Simulation summary

trigonal niobium tin sulfide (NbSn3S8) (space group P-3m1) / HSE / computed electronic band gap: 0.0 eV
tetragonal tantalum nitride (space group I41md), +0.8% biaxial strain in the (001) plane / HSE / computed electronic band gap: 1.0 eV; vs experiment: unstrained TaN (ε, hexagonal B35): band gap = 0 eV (a metal, no gap)
orthorhombic BaNiSO (space group Cmcm) / GGA-PBEsol / computed electronic band gap: 0.0 eV
trigonal Mg3Zn3Se5Te (space group P3m1) / r²SCAN / computed electronic band gap: 1.3 eV